Relaxed structures from a DFT study of these cases:
- C on N's site with added H near the interface of Al2O3 on GaN(0001)
- C on N's site near the interface of Al2O3 on GaN(0001)

They can include metastable forms and reference structures, such as a clean host or a free molecule. Learned potentials proposed many of the starting structures, and made any amorphous part.

A periodic cell (Al52CGa75H5N74O79, charge +4), relaxed in r2SCAN:
286
Lattice="11.4785 0 0 -0.4415 11.47 0 -0.3313 -0.3754 23.6772" pbc="T T T"
N 7.877 5.502 0.042
N 0.804 10.09 0.05
N 8.755 2.47 0.109
N 2.53 4.002 0.066
N 6.978 8.558 0.15
N 6.555 0.177 0.226
N 0.347 1.695 0.188
N 10.967 4.789 0.175
N 4.767 6.271 0.218
N 3.923 9.361 0.216
N 1.699 7.063 0.264
N 10.062 7.838 0.274
N 9.174 10.906 0.258
Ga 5.179 1.485 0.668
Ga 2.169 2.194 0.696
Ga 7.369 3.746 0.681
Ga 4.322 4.461 0.749
Ga 2.56 10.631 0.747
Ga 8.314 0.739 0.839
Ga 10.486 3.003 0.786
Ga 1.251 5.247 0.816
Ga 9.581 6.021 0.815
Ga 6.58 6.76 0.788
Ga 3.491 7.576 0.844
Ga 0.354 8.357 0.835
Ga 5.693 9.836 0.826
Ga 10.976 11.347 0.792
Ga 8.702 9.1 0.866
N 5.205 1.453 2.657
N 2.125 2.21 2.668
N 10.516 2.982 2.731
N 7.413 3.743 2.678
N 4.323 4.492 2.71
N 6.555 6.796 2.743
N 2.557 10.632 2.709
N 10.966 11.388 2.736
N 8.306 0.703 2.768
N 1.247 5.274 2.762
N 9.625 6.03 2.758
N 3.451 7.567 2.783
N 0.368 8.336 2.78
N 8.74 9.104 2.793
N 5.673 9.863 2.76
Ga 6.528 0.195 3.346
Ga 3.453 0.949 3.319
Ga 0.368 1.709 3.348
Ga 5.66 3.223 3.322
Ga 2.571 3.978 3.343
Ga 4.79 6.271 3.341
Ga 3.895 9.373 3.346
Ga 8.738 2.493 3.36
Ga 10.95 4.763 3.371
Ga 7.86 5.509 3.366
Ga 1.687 7.053 3.395
Ga 10.063 7.816 3.375
Ga 6.978 8.579 3.397
Ga 0.809 10.129 3.377
Ga 9.192 10.894 3.38
N 6.537 0.189 5.301
N 3.448 0.949 5.286
N 0.36 1.716 5.318
N 8.752 2.483 5.323
N 5.664 3.24 5.29
N 2.566 3.988 5.312
N 10.948 4.769 5.338
N 7.88 5.532 5.327
N 4.794 6.287 5.307
N 10.065 7.82 5.337
N 6.985 8.594 5.349
N 3.899 9.372 5.303
N 0.797 10.132 5.335
N 9.195 10.887 5.338
N 1.682 7.053 5.391
Ga 8.3 0.694 5.927
Ga 5.215 1.459 5.91
Ga 2.129 2.206 5.938
Ga 7.425 3.756 5.936
Ga 4.337 4.505 5.914
Ga 1.233 5.228 5.924
Ga 6.56 6.803 5.945
Ga 3.498 7.585 5.875
Ga 0.327 8.361 5.917
Ga 5.663 9.883 5.938
Ga 2.575 10.64 5.917
Ga 11.392 -0.06 5.954
Ga 10.512 2.987 5.954
Ga 9.632 6.045 5.979
Ga 8.753 9.102 5.963
N -0.08 -0.068 7.937
N 8.301 0.684 7.89
N 5.21 1.463 7.864
N 2.126 2.212 7.916
N 10.522 3.006 7.932
N 7.435 3.77 7.896
N 4.325 4.522 7.876
N 6.564 6.82 7.906
N 3.478 7.586 7.876
N 0.35 8.345 7.935
N 8.778 9.094 7.932
N 5.656 9.885 7.901
N 2.572 10.628 7.869
N 1.234 5.252 7.97
N 9.648 6.063 7.958
Ga 1.7 7.062 8.117
Ga 6.531 0.209 8.521
Ga 3.467 0.926 8.494
Ga 0.356 1.727 8.518
Ga 8.739 2.465 8.496
Ga 5.662 3.243 8.462
Ga 2.596 3.981 8.54
Ga 4.801 6.298 8.478
Ga 6.992 8.618 8.511
Ga 3.893 9.378 8.507
Ga 0.831 10.129 8.505
Ga 9.171 10.886 8.525
Ga 10.924 4.782 8.616
Ga 7.878 5.548 8.558
Ga 10.079 7.828 8.629
N 8.714 2.444 10.434
N 5.656 3.254 10.403
N 4.786 6.32 10.416
N 6.496 0.24 10.488
N 3.476 0.875 10.45
N 2.631 3.907 10.519
N 7.873 5.557 10.542
N 6.967 8.653 10.463
N 3.869 9.361 10.462
N 0.842 10.17 10.463
N 9.176 10.889 10.514
N 0.345 1.739 10.554
N 10.892 4.764 10.616
N 10.073 7.852 10.618
Ga -0.105 -0.054 10.945
Ga 7.412 3.741 11.006
Ga 4.396 4.542 11.008
Ga 5.639 9.925 11.043
Ga 5.176 1.521 11.079
Ga 2.19 2.116 11.053
Ga 10.402 2.956 11.107
Ga 6.535 6.85 11.069
Ga 3.558 7.612 11.123
Ga 8.257 0.697 11.184
Ga 8.677 9.136 11.174
Ga 2.593 10.614 11.159
Ga 1.202 4.894 11.32
Ga 9.591 6.068 11.336
Ga -0.011 8.827 11.487
C 1.758 6.785 11.569
O 0.952 7.402 12.33
H 8.249 0.571 12.718
O 7.304 3.329 12.825
O 2.027 1.774 12.898
O 4.737 1.985 12.902
O 4.839 4.743 12.862
O 6.577 7.254 12.872
O 5.391 9.934 12.875
O 10.258 2.635 13.002
O 0.981 4.1 12.989
O 3.91 7.471 12.978
O 8.967 8.905 13.009
O -0.162 10.001 12.952
O 2.615 10.658 13.077
O 9.183 6.129 13.202
Al 0.471 2.314 13.611
Al 5.666 3.335 13.69
Al 8.115 7.533 13.755
Al 5.378 8.341 13.839
Al 8.675 2.876 13.881
Al 4.23 6.003 13.888
Al 4.21 10.733 13.951
Al 3.332 1.98 14.111
Al 1.136 10.932 14.206
O 0.137 0.686 14.346
H 2.042 6.766 14.274
Al 10.326 9.24 14.328
Al 1.166 4.595 14.606
O 2.424 5.99 14.74
O 8.537 1.358 14.843
O 4.055 3.486 14.912
O 6.946 8.561 14.87
O 5.333 0.572 14.953
Al 9.518 5.741 14.998
O 4.385 9.371 15.024
O 8.984 4.044 15.112
O 5.08 6.767 15.146
O 2.884 0.601 15.226
O 1.269 2.923 15.191
O 6.617 3.017 15.191
O 9.667 7.701 15.165
Al 10.087 0.591 15.273
O -0.2 5.326 15.279
O 0.553 9.592 15.29
O 9.303 10.351 15.306
Al 6.877 1.195 15.589
O 7.564 5.993 15.582
Al 7.817 9.665 15.971
Al 7.478 4.268 16.225
Al 6.488 7.287 16.192
O 6.98 11.06 16.49
Al 4.362 0.814 16.555
O 10.589 1.606 16.631
Al 4.324 3.904 16.665
Al 2.426 6.567 16.652
O 2.621 8.273 16.672
Al 4.111 9.171 16.715
Al 0.826 2.196 16.81
Al 0.882 8.918 16.941
O 9.619 5.945 17.026
Al -0.193 5.341 17.103
O 0.741 6.846 17.1
Al 9.517 7.717 17.147
O 7.869 8.315 17.123
O 6.042 1.478 17.195
O 3.709 2.364 17.291
O 5.909 4.521 17.303
O 3.157 5.151 17.298
O 5.305 8.016 17.387
O 0.385 3.742 17.528
O 10.648 9.011 17.493
O 3.974 10.751 17.491
O 8.552 3.833 17.697
Al 9.551 2.42 17.868
Al 7.054 0.38 18.044
O 1.527 1.382 18.194
O 8.559 1.105 18.503
O 1.536 9.783 18.465
Al 9 5.395 18.719
Al 3.364 2.319 19.061
Al 5.884 4.624 19.147
O 9.65 7.288 19.081
Al 5.071 7.664 19.113
Al 1.555 -0.072 19.227
O 10.803 5.083 19.174
Al 10.255 9.349 19.215
O 10.539 2.273 19.345
O 5.905 10.832 19.275
O -0.623 11.06 19.349
Al 0.348 3.506 19.404
O 4.631 5.98 19.358
O 3.745 8.808 19.414
O 8.667 10.174 19.379
Al 4.107 10.64 19.417
O 2.192 3.668 19.46
Al 2.942 5.315 19.508
O 1.712 6.635 19.506
Al 9.852 0.535 19.634
O 3.421 0.577 19.606
O 4.853 3.256 19.659
O 7.507 5.194 19.68
Al 1.958 8.447 19.701
Al -0.196 6.721 19.844
O 6.506 8.113 19.943
Al 7.107 9.714 19.885
O 0.135 8.505 20.105
O 1.613 -0.306 21.142
O 6.76 2.108 21.313
O 0.497 3.668 21.283
O 3.996 10.6 21.346
O 9.321 0.677 21.359
O 3.066 5.148 21.363
O 3.419 2.28 21.524
O 5.804 4.782 21.547
O 10.742 6.271 21.518
O 2.054 8.636 21.508
Al 5.269 2.948 21.579
O 8.982 3.883 21.559
O 7.241 9.776 21.648
Al 3.185 0.446 21.698
Al 7.594 5.137 21.677
O 8.013 6.918 21.716
O 4.834 7.629 21.731
O 10.025 9.272 21.704
Al 0.495 9.592 21.801
Al 8.358 2.157 21.907
Al 2.232 3.634 21.852
Al 6.639 8.079 21.896
Al 10.599 4.517 22.013
Al 4.499 5.896 22.056
Al 9.62 7.527 22.125
Al 3.677 8.991 22.051
Al 8.773 10.51 22.114
H -0.013 1.298 22.844
H 6.26 -0.235 22.882
H 1.385 6.717 22.921
N 5.276 2.867 23.642
N 3.107 0.514 23.654

A periodic cell (Al52CGa75H5N74O79, charge +4), relaxed in r2SCAN:
286
Lattice="11.4785 0 0 -0.4415 11.47 0 -0.3313 -0.3754 23.6772" pbc="T T T"
N 2.531 4.004 0.043
N 7.877 5.503 0.045
N 0.805 10.092 0.045
N 8.755 2.47 0.107
N 6.555 0.179 0.226
N 0.347 1.697 0.184
N 10.965 4.791 0.175
N 4.766 6.271 0.197
N 6.978 8.559 0.151
N 3.922 9.364 0.212
N 1.699 7.065 0.258
N 10.063 7.839 0.273
N 9.174 10.908 0.26
Ga 5.177 1.486 0.664
Ga 2.171 2.2 0.682
Ga 7.368 3.746 0.678
Ga 4.32 4.465 0.732
Ga 2.559 10.633 0.74
Ga 8.314 0.74 0.836
Ga 10.486 3.004 0.781
Ga 1.254 5.245 0.802
Ga 9.581 6.023 0.812
Ga 6.575 6.76 0.778
Ga 3.494 7.575 0.832
Ga 0.355 8.359 0.828
Ga 5.692 9.838 0.822
Ga 10.978 11.348 0.786
Ga 8.703 9.102 0.863
N 5.205 1.455 2.657
N 2.126 2.214 2.661
N 10.516 2.984 2.728
N 7.414 3.746 2.679
N 4.323 4.496 2.702
N 6.553 6.799 2.739
N 2.558 10.636 2.706
N 10.967 11.392 2.733
N 8.306 0.707 2.768
N 1.249 5.275 2.754
N 9.626 6.033 2.758
N 3.453 7.569 2.776
N 0.37 8.339 2.776
N 8.74 9.107 2.793
N 5.673 9.867 2.759
Ga 6.527 0.198 3.344
Ga 3.452 0.953 3.314
Ga 0.37 1.713 3.341
Ga 5.658 3.227 3.315
Ga 2.572 3.981 3.336
Ga 4.789 6.273 3.335
Ga 3.895 9.376 3.339
Ga 8.74 2.496 3.356
Ga 10.952 4.765 3.363
Ga 7.86 5.513 3.36
Ga 1.688 7.055 3.385
Ga 10.065 7.82 3.37
Ga 6.977 8.582 3.392
Ga 0.81 10.133 3.371
Ga 9.192 10.898 3.375
N 6.538 0.195 5.303
N 3.449 0.955 5.285
N 0.363 1.721 5.315
N 8.755 2.486 5.323
N 5.664 3.246 5.29
N 2.568 3.992 5.312
N 10.951 4.771 5.333
N 7.881 5.537 5.325
N 4.795 6.292 5.308
N 10.066 7.825 5.334
N 6.985 8.6 5.349
N 3.899 9.377 5.301
N 0.799 10.137 5.332
N 9.195 10.893 5.336
N 1.683 7.057 5.387
Ga 11.392 -0.055 5.95
Ga 8.301 0.698 5.928
Ga 5.215 1.464 5.907
Ga 2.128 2.21 5.936
Ga 7.428 3.759 5.928
Ga 4.337 4.51 5.91
Ga 1.234 5.233 5.918
Ga 6.562 6.809 5.94
Ga 3.497 7.591 5.868
Ga 0.328 8.367 5.911
Ga 5.662 9.89 5.934
Ga 2.575 10.645 5.914
Ga 10.515 2.99 5.951
Ga 9.636 6.048 5.97
Ga 8.755 9.109 5.957
N -0.08 -0.062 7.932
N 8.301 0.688 7.896
N 5.212 1.472 7.868
N 2.125 2.216 7.921
N 10.525 3.009 7.932
N 7.44 3.772 7.892
N 4.326 4.528 7.884
N 9.655 6.066 7.949
N 6.567 6.828 7.91
N 3.477 7.594 7.874
N 0.352 8.353 7.931
N 8.78 9.103 7.928
N 5.654 9.895 7.902
N 2.574 10.636 7.869
N 1.236 5.257 7.969
Ga 1.698 7.069 8.114
Ga 6.53 0.217 8.526
Ga 3.468 0.933 8.498
Ga 0.354 1.726 8.526
Ga 8.745 2.468 8.498
Ga 5.671 3.249 8.452
Ga 2.589 3.985 8.533
Ga 7.888 5.548 8.543
Ga 4.799 6.312 8.466
Ga 6.995 8.634 8.498
Ga 3.891 9.384 8.508
Ga 0.83 10.139 8.502
Ga 9.177 10.894 8.529
Ga 10.928 4.785 8.616
Ga 10.08 7.833 8.619
N 8.717 2.45 10.439
N 5.669 3.274 10.41
N 4.791 6.335 10.422
N 6.489 0.254 10.501
N 3.482 0.884 10.456
N 2.636 3.911 10.534
N 7.886 5.561 10.526
N 6.969 8.679 10.46
N 3.867 9.363 10.462
N 0.845 10.182 10.457
N 9.179 10.897 10.52
N 0.346 1.738 10.56
N 10.9 4.765 10.614
N 10.067 7.857 10.602
Ga 4.395 4.556 10.927
Ga -0.102 -0.055 10.987
Ga 7.43 3.748 11.015
Ga 6.566 6.882 10.997
Ga 5.172 1.543 11.091
Ga 2.187 2.113 11.066
Ga 10.408 2.959 11.117
Ga 3.544 7.621 11.146
Ga 5.629 9.936 11.05
Ga 8.259 0.701 11.187
Ga 8.685 9.143 11.174
Ga 2.592 10.619 11.159
Ga 1.2 4.897 11.346
Ga 9.607 6.072 11.332
Ga -0.011 8.832 11.465
C 1.753 6.784 11.581
O 0.903 7.394 12.286
H 8.237 0.578 12.72
O 7.297 3.351 12.841
O 2.021 1.766 12.902
O 4.697 2.12 12.876
H 5.779 5.682 12.932
O 6.559 7.1 12.861
O 5.389 9.887 12.88
O -0.191 10.019 12.923
O 10.254 2.633 13.007
O 0.975 4.091 12.997
O 5.043 4.963 13.012
O 3.898 7.468 12.986
O 8.949 8.857 12.999
O 2.617 10.658 13.074
O 9.189 6.091 13.192
Al 0.472 2.33 13.626
Al 5.686 3.339 13.768
Al 8.113 7.477 13.763
Al 8.673 2.867 13.893
Al 5.35 8.297 13.86
Al 4.208 10.706 13.955
Al 3.309 2.013 14.131
Al 3.965 6.083 14.065
Al 1.138 10.937 14.21
O 0.144 0.688 14.347
Al 10.332 9.218 14.317
Al 1.183 4.633 14.612
O 8.543 1.334 14.83
O 6.947 8.533 14.828
O 5.337 0.586 14.899
O 4.109 3.498 14.912
O 2.45 5.808 14.907
Al 9.53 5.718 14.995
O 4.383 9.366 15.041
O 8.979 4.03 15.125
O 5.069 6.806 15.143
O 2.893 0.604 15.224
O 1.304 2.922 15.185
O 6.657 2.991 15.218
O 9.668 7.678 15.151
Al 10.094 0.576 15.269
O -0.228 5.273 15.295
O 0.545 9.589 15.274
O 9.3 10.336 15.277
O 7.545 5.985 15.543
Al 6.885 1.165 15.58
Al 7.816 9.644 15.934
Al 7.486 4.265 16.239
Al 6.483 7.282 16.194
Al 4.359 0.808 16.544
O 6.976 11.035 16.468
O 10.59 1.607 16.617
Al 2.373 6.509 16.593
Al 4.3 3.936 16.695
O 2.609 8.225 16.687
Al 4.085 9.14 16.729
Al 0.832 2.195 16.798
Al 0.88 8.885 16.926
O 9.587 5.93 17.024
Al -0.218 5.32 17.108
O 0.7 6.831 17.116
Al 9.52 7.704 17.14
O 7.869 8.301 17.092
O 6.033 1.444 17.178
O 3.71 2.372 17.281
O 5.906 4.538 17.302
O 3.157 5.174 17.439
O 5.313 8.015 17.395
O 0.392 3.732 17.536
O 10.639 9.011 17.474
O 3.964 10.74 17.479
O 8.544 3.82 17.709
Al 9.55 2.408 17.861
Al 7.054 0.354 18.027
O 1.532 1.361 18.167
O 8.559 1.085 18.481
O 1.529 9.768 18.453
Al 8.997 5.392 18.726
Al 3.365 2.311 19.054
O 9.651 7.286 19.071
Al 5.077 7.664 19.119
Al 1.554 -0.084 19.209
Al 5.884 4.631 19.159
O 10.792 5.073 19.172
Al 10.256 9.344 19.198
O 10.533 2.26 19.34
O 5.903 10.823 19.267
O -0.625 11.055 19.339
Al 0.34 3.496 19.409
Al 2.945 5.31 19.443
O 4.655 5.988 19.403
O 3.744 8.805 19.411
O 8.666 10.166 19.377
Al 4.104 10.635 19.407
O 2.184 3.638 19.491
O 1.699 6.628 19.518
Al 9.849 0.524 19.627
O 3.421 0.572 19.597
O 4.855 3.253 19.647
O 7.509 5.195 19.687
Al 1.955 8.435 19.69
Al -0.19 6.715 19.835
O 6.513 8.115 19.947
Al 7.106 9.716 19.891
O 0.127 8.506 20.103
O 1.612 -0.306 21.133
O 6.757 2.095 21.313
O 0.482 3.66 21.284
O 3.066 5.147 21.335
O 3.997 10.6 21.34
O 9.319 0.674 21.354
O 3.431 2.273 21.523
O 5.808 4.77 21.549
O 10.736 6.269 21.512
O 2.052 8.637 21.501
Al 5.268 2.941 21.575
O 8.976 3.88 21.561
Al 3.186 0.443 21.69
Al 7.593 5.136 21.68
O 8.012 6.917 21.721
O 4.837 7.636 21.733
O 10.024 9.272 21.711
O 7.24 9.781 21.653
Al 2.234 3.636 21.811
Al 0.493 9.592 21.789
Al 8.356 2.154 21.904
Al 6.639 8.082 21.897
Al 10.593 4.517 22.011
Al 4.495 5.896 22.023
Al 3.675 8.991 22.043
Al 9.62 7.527 22.122
Al 8.774 10.51 22.114
H -0.015 1.301 22.84
H 6.26 -0.233 22.882
H 1.387 6.719 22.915
N 3.107 0.514 23.65
N 5.278 2.866 23.644

A periodic cell (Al52CGa75H5N74O79, charge +1, net moment 1 μB), relaxed in r2SCAN:
286
Lattice="11.4785 0 0 -0.4415 11.47 0 -0.3313 -0.3754 23.6772" pbc="T T T"
N 7.857 5.494 0.038
N 0.792 10.085 0.037
N 8.74 2.454 0.116
N 2.526 4.009 0.071
N 10.951 4.782 0.12
N 6.537 0.172 0.231
N 0.335 1.686 0.191
N 4.742 6.264 0.17
N 6.958 8.552 0.151
N 3.898 9.363 0.187
N 1.679 7.062 0.255
N 10.039 7.831 0.305
N 9.151 10.886 0.292
Ga 5.158 1.483 0.673
Ga 2.155 2.198 0.699
Ga 7.355 3.736 0.679
Ga 2.541 10.629 0.743
Ga 10.475 3.007 0.773
Ga 4.309 4.468 0.753
Ga 1.22 5.242 0.8
Ga 9.573 5.999 0.806
Ga 6.553 6.748 0.774
Ga 3.476 7.572 0.823
Ga 0.339 8.356 0.839
Ga 5.665 9.827 0.824
Ga 10.965 11.336 0.801
Ga 8.298 0.73 0.857
Ga 8.678 9.082 0.894
N 5.184 1.444 2.662
N 2.111 2.204 2.67
N 10.502 2.972 2.724
N 7.395 3.73 2.677
N 4.307 4.49 2.712
N 1.226 5.263 2.743
N 6.532 6.788 2.732
N 2.539 10.626 2.705
N 10.954 11.375 2.742
N 8.289 0.692 2.783
N 9.611 6.014 2.755
N 3.437 7.564 2.758
N 0.353 8.331 2.772
N 8.722 9.091 2.814
N 5.65 9.856 2.76
Ga 3.431 0.939 3.34
Ga 5.639 3.217 3.333
Ga 6.507 0.186 3.365
Ga 0.354 1.698 3.359
Ga 8.727 2.486 3.371
Ga 2.548 3.977 3.357
Ga 10.94 4.749 3.387
Ga 7.84 5.5 3.363
Ga 4.764 6.273 3.355
Ga 1.673 7.043 3.392
Ga 10.058 7.801 3.392
Ga 6.956 8.569 3.407
Ga 3.869 9.362 3.367
Ga 0.797 10.113 3.401
Ga 9.181 10.884 3.401
N 6.52 0.184 5.316
N 3.423 0.937 5.303
N 0.348 1.691 5.322
N 8.741 2.471 5.329
N 5.642 3.227 5.296
N 2.541 3.983 5.317
N 10.939 4.747 5.343
N 7.851 5.518 5.318
N 4.764 6.289 5.308
N 1.668 7.04 5.34
N 10.065 7.804 5.344
N 3.871 9.364 5.317
N 0.787 10.104 5.346
N 6.971 8.588 5.352
N 9.189 10.878 5.352
Ga 5.186 1.448 5.941
Ga 7.406 3.739 5.948
Ga 4.313 4.503 5.924
Ga 6.532 6.797 5.95
Ga 3.44 7.572 5.934
Ga -0.083 -0.088 5.994
Ga 8.292 0.68 5.956
Ga 2.105 2.203 5.971
Ga 10.509 2.961 5.977
Ga 1.224 5.257 5.979
Ga 9.612 6.024 5.971
Ga 0.349 8.318 5.981
Ga 8.752 9.088 5.979
Ga 5.639 9.871 5.954
Ga 2.546 10.629 5.972
N 8.301 0.667 7.91
N 5.174 1.453 7.891
N 2.096 2.204 7.94
N 10.517 2.946 7.947
N 7.411 3.743 7.902
N 4.308 4.521 7.878
N 1.21 5.253 7.947
N 9.609 6.023 7.934
N 6.546 6.819 7.9
N 3.447 7.589 7.873
N 0.352 8.311 7.935
N 8.78 9.085 7.938
N 5.646 9.886 7.903
N 2.534 10.63 7.927
N -0.065 -0.103 7.958
Ga 6.518 0.209 8.54
Ga 8.73 2.451 8.53
Ga 5.63 3.237 8.49
Ga 2.563 3.985 8.534
Ga 4.769 6.318 8.48
Ga 6.988 8.621 8.515
Ga 3.877 9.374 8.529
Ga 3.422 0.934 8.574
Ga 0.351 1.664 8.623
Ga 10.9 4.742 8.569
Ga 7.839 5.53 8.556
Ga 1.706 7.058 8.566
Ga 10.087 7.787 8.604
Ga 0.798 10.069 8.622
Ga 9.2 10.879 8.576
N 5.613 3.264 10.421
N 4.788 6.348 10.415
N 6.5 0.277 10.486
N 3.389 0.946 10.534
N 8.718 2.455 10.469
N 2.572 3.997 10.528
N 7.798 5.538 10.525
N 7.005 8.682 10.456
N 3.896 9.44 10.474
N 9.225 10.891 10.53
N 0.342 1.63 10.632
N 10.837 4.715 10.587
C 1.734 7.049 10.562
N 10.093 7.747 10.578
N 0.811 10.006 10.601
Ga 1.148 5.25 10.925
Ga 7.374 3.722 11.044
Ga 4.373 4.58 11.034
Ga 5.146 1.525 11.149
Ga 10.445 2.895 11.134
Ga 6.522 6.896 11.084
Ga 3.517 7.674 11.095
Ga 8.786 9.123 11.107
Ga 5.661 9.963 11.059
Ga 8.279 0.679 11.173
Ga 2.108 2.215 11.205
Ga 2.547 10.633 11.209
Ga 9.511 6.018 11.286
Ga -0.51 11.269 11.306
Ga 0.34 8.241 11.383
H 8.327 0.629 12.706
O 4.797 1.878 12.936
O 7.275 3.355 12.865
O 4.753 4.758 12.903
O 1.191 4.995 12.902
O 6.632 7.41 12.855
O 4.026 7.609 12.87
O 9.114 8.985 12.939
O 5.403 10.08 12.885
H 2.13 4.773 12.993
O 1.812 2.484 13.062
O 10.337 2.939 13.074
O 9.016 6.121 13.14
O -0.229 10.71 13.102
O 2.569 10.863 13.098
O 0.228 7.83 13.294
Al 5.575 3.263 13.745
Al 8.193 7.691 13.682
Al 0.395 3.493 13.849
Al 4.194 6.156 13.844
Al 5.382 8.481 13.815
Al 8.659 2.871 13.889
Al 4.19 10.948 13.919
Al 10.593 9.231 14.103
Al 0.829 6.437 14.255
Al 1.141 11.179 14.315
Al 2.804 2.4 14.562
O 2.594 6.148 14.616
O -0.364 5.074 14.71
O 8.613 1.305 14.762
Al 9.306 5.694 14.907
O 7.004 8.649 14.87
O 4.116 3.533 15.001
O 4.292 9.464 14.97
O 5.493 0.505 15.05
O 0.387 0.845 15.141
O 5.132 6.888 15.099
O 9.632 7.593 15.105
O 6.633 2.968 15.226
O 8.921 3.99 15.183
O 2.991 0.759 15.251
O 0.723 9.686 15.252
O 9.466 10.258 15.265
Al 10.127 0.53 15.374
O 1.336 3.178 15.383
Al 6.995 1.173 15.623
O 7.557 5.945 15.736
Al 7.974 9.665 15.977
Al 6.538 7.346 16.16
Al 7.429 4.208 16.306
O 0.812 6.532 16.25
Al 2.574 6.523 16.357
Al 4.466 0.858 16.534
Al -0.089 5.022 16.523
O 7.226 11.098 16.582
Al 0.615 1.987 16.667
Al 4.322 3.947 16.724
Al 4.1 9.19 16.659
O 10.304 1.507 16.829
O 2.613 8.223 16.819
Al 1.013 9.136 16.884
O 9.855 5.81 16.959
Al 9.624 7.584 17.007
O 7.993 8.286 17.099
O 6.13 1.457 17.24
O 3.784 2.375 17.323
O 5.895 4.507 17.372
O 3.187 5.222 17.36
O 5.346 8.086 17.362
O 10.827 8.818 17.439
O 0.074 3.609 17.525
O 3.965 10.765 17.475
O 8.503 3.835 17.771
Al 7.113 0.366 18.107
O 1.468 1.368 18.113
Al 9.505 2.447 18.055
O 1.559 9.856 18.475
Al 9.071 5.352 18.704
O 8.475 1.172 18.778
Al 3.352 2.341 19.044
O 9.675 7.201 18.996
Al 5.061 7.68 19.071
Al 10.265 9.292 19.102
Al 1.522 -0.02 19.21
Al 5.887 4.644 19.207
Al 2.895 5.341 19.345
O 1.6 6.643 19.321
O 8.674 10.107 19.335
O 5.889 10.779 19.269
O -0.641 11.007 19.287
Al 0.312 3.469 19.391
O 2.149 3.682 19.355
O 4.62 6.007 19.379
O 3.724 8.799 19.419
Al 4.072 10.643 19.379
O 10.554 2.197 19.487
O 10.69 4.948 19.491
O 3.384 0.604 19.606
Al 1.918 8.442 19.64
Al 9.859 0.489 19.686
O 4.84 3.262 19.69
O 7.531 5.207 19.703
Al -0.238 6.666 19.845
O 6.493 8.081 19.94
Al 7.11 9.674 19.868
O 0.094 8.496 20.082
O 1.568 -0.292 21.133
O 0.532 3.615 21.308
O 3.01 5.178 21.282
O 3.953 10.609 21.324
O 9.326 0.622 21.414
O 6.734 2.075 21.352
O 3.395 2.295 21.527
O 5.791 4.783 21.526
O 2.023 8.618 21.46
Al 5.251 2.939 21.577
O 8.953 3.851 21.581
O 10.779 6.324 21.578
O 7.24 9.752 21.635
Al 3.15 0.457 21.681
Al 7.596 5.13 21.656
O 8.017 6.918 21.728
O 4.819 7.639 21.735
O 10.017 9.259 21.747
Al 0.463 9.582 21.772
Al 8.348 2.127 21.909
Al 2.23 3.66 21.86
Al 10.6 4.513 21.913
Al 6.624 8.064 21.894
Al 4.459 5.899 21.99
Al 3.646 8.991 22.013
Al 9.617 7.527 22.163
Al 8.758 10.474 22.154
H -0.02 1.29 22.847
H 6.246 -0.23 22.887
H 1.345 6.716 22.912
N 3.089 0.515 23.646
N 5.258 2.866 23.646
